compound & space group & system & method & WF [eV] \\
\hline
ScMgAu$_{2}$Zn$_{2}$(10-11) slab & P-3m1 & top layer Zn, then Au & r2SCAN & 3.79 \\
Mg$_{2}$PdIn(100) slab & P4/mmm & top layer a half-occupied layer of Mg, then PdIn & r2SCAN & 3.55 \\
IrAl$_{3}$(0001) slab & P6$_{3}$/mmc & top layer Al, then IrAl & r2SCAN & 3.71 \\
Y$_{3}$MgRuIr$_{2}$Zn$_{2}$(031) slab & Amm2 & top layer a half-occupied layer of Zn, then Y & r2SCAN & 2.92 \\
SrMnNiP2 & I-4m2 & (101) surface, ending in P over Ni & r2SCAN & 4.51 \\
Mg2Ir2Ge & Immm & (011) surface, ending in half a plane of Ge over Ir & r2SCAN & 4.49 \\
CuAl(20-1) slab & C2/m & top layer Al, then Cu & r2SCAN & 4.07 \\
half-Heusler TiIrSb & F-43m & (100) surface, ending in Ir over TiSb & r2SCAN & 4.18 \\